## gas-phase abstraction Ru(C6H6)(chd) + F → Ru(cyclo[CH2CHCHCHCHCH])(C6H6) + HF, chd: 1,3-cyclohexadiene
ωB97X-D3(BJ) results
Hirshfeld charge on the Ru in the first product: 0.29 e
F-H distance (new bond in the second product): 0.93 Å
F-H Mayer bond order (new bond in the second product): 0.97
Hirshfeld charge on the F in the second product: -0.22 e